Formula	System	Method	Remark	Ga 2p XPS binding energy shift vs. the mean over Ga atoms in the defect-free film [eV]
amorphous InGaZnO4	Ga atom (neighbours O at 1.85, 1.85 and 1.87 Å; H at 1.59 Å; nearest metal Ga at 3.03 Å; 1.59 Å from the defect) at an O vacancy holding two H (charge 0; as two H on metals; the missing O was bonded to 1 In and 2 Ga; nearest metals Ga at 2.0 Å, Ga at 2.0 Å, In at 2.4 Å, Zn at 2.9 Å and Zn at 3.0 Å)	HSE06 ΔSCF on r2SCAN geometries	not checked against measurements; a learned potential made the glass	0.15